Computed values

r2SCAN run on Pt2PdSc4 [R-3m, no. 166] finished: principal EFG component Vzz at the Pd site = 0.17 ×10²¹ V/m², electric field gradient asymmetry η at the palladium nucleus = 0.00, magnitude of CQ(Pd) = 2.71 MHz, highest ν_NQR(Pd) = 0.813 MHz
r2SCAN+rVV10 run on Al4SrTe7 [Pmn2_1, no. 31] finished: minimum Al–Te interatomic distance = 2.59 Å, minimum Sr–Te interatomic distance = 3.32 Å
r2SCAN+rVV10 run on LaBaSb [I4/mmm, no. 139] finished: bulk modulus under hydrostatic loading = 34.8 GPa
r2SCAN run on BiZr5As2 [I4/mcm, no. 140] finished: Zr 4d PDOS per atom integrated over occupied states = 3.2, Zr 4d-band center vs. EF (occupied states) = -1.87 eV, Bi 6s PDOS per atom integrated over occupied states = 1.5, Bi 6s-band center vs. EF (occupied states) = -11.81 eV, Bi 6p PDOS per atom integrated over occupied states = 3.6, Bi 6p-band center vs. EF (occupied states) = -3.53 eV